Computed values

Na5Mn4O10 (space group P1) by r²SCAN+U => ρ_calc 4.12 g cm⁻³
SnAs2S (space group Pmn21, No. 31) by r²SCAN+rVV10 => ρ_calc 5.15 g cm⁻³, energy above the convex hull of competing phases 27 meV/atom, atomization energy per atom 3.40 eV per atom
GdAu6Si2 (space group P4/mmm, No. 123) by PBE => modulus of elasticity in shear 23.8 GPa, Young's modulus of elasticity 67 GPa
P8Cl (space group C2/m, No. 12) by r²SCAN+rVV10 => modulus of elasticity in shear 16 GPa, Young's modulus of elasticity 41 GPa
B3O4F (space group Pna21) by r2SCAN => formation enthalpy -2.60 eV per atom
Ba2LaBiO6 (space group R-3) by DD-r²SCANH with spin-orbit coupling => DD-r²SCANH E_g(min. direct) − E_g(fundamental) 0.36 eV
MgRh2In (space group Fm-3m, No. 225) by r2SCAN => modulus of elasticity in shear 79 GPa, Young's modulus of elasticity 204 GPa
barium indium niobate (Ba2InNbO6) (space group Fm-3m, No. 225) by r2SCAN => negative of the reaction energy for CO2 uptake 1.49 eV per molecule, first-step gravimetric CO2 capacity 5.7 %
ThURh2 (space group F-43m, No. 216) by PBE => formation enthalpy -0.41 eV per atom
RbTl4Br5 (space group Cmcm, No. 63) by rev-vdW-DF2 => magnetic moment per atom 0.00 μB per atom
K2AuSb (space group Cmcm, No. 63) by HSEsol => calculated band gap E_g 1.38 eV
LaWO3N (space group Cc, No. 9), compare: mixture by PBE => electronic band gap at the PBE level 2.74 eV